| formula | space group | case | functional | remark | result |
|---|---|---|---|---|---|
| monoclinic gallium oxide | - | Mo_Ga defect, Ga site in a shell of 4 O, mean radius 1.84 Å, charge states +3 and +2 with net moments of 0 μB and 1 μB respectively, the +2 state being metastable | hybrid DFT (HSE06) | such barriers missed their lab check, and real ones can be far lower | classical activation energy for electron capture at charge +3, from the CC diagram 0.39 eV; Marcus activation energy for electron capture by the defect in charge state +3 0.30 eV |
| InGaZnO4 | P2/m | Hf on In's site next to interstitial O, with its cations ordered, on the In site with 6 O neighbours at a mean 2.19 Å, net spin 1 μB at charge +2 and 0 μB at charge +1 | HISS | such barriers missed their lab check, and real ones can be far lower | classical activation energy for electron capture at charge +2, from the CC diagram 0.27 eV; Marcus activation energy for electron capture by the defect in charge state +2 0.34 eV; classical h⁺ capture barrier (CCD curve crossing, q_initial = +1) 0.05 eV; hole capture barrier from Marcus theory (initial charge state +1) 0.06 eV |
| 4H-silicon carbide | P63mc | nearest-neighbor Mg_Si–Mg_Si pair, hk configuration on the Si sublattice, M = 2 μB (q = 0) and 3 μB (q = -1), metastable geometry in the 0 charge state | HISS | may be a broken-symmetry spin state; the spin is unsure; from an extrapolated curve; such barriers missed their lab check, and real ones can be far lower | classical h⁺ capture barrier (CCD curve crossing, q_initial = -1) 0.11 eV |
| aluminum nitride | - | Fe_Al defect, total spin moment of 5 μB in the 0 charge state and 4 μB in the -1 charge state | HISS | such barriers missed their lab check, and real ones can be far lower | classical activation energy for electron capture at charge 0, from the CC diagram 2.09 eV; Marcus activation energy for electron capture by the defect in charge state 0 1.79 eV; hole capture barrier from Marcus theory (initial charge state -1) 2.46 eV |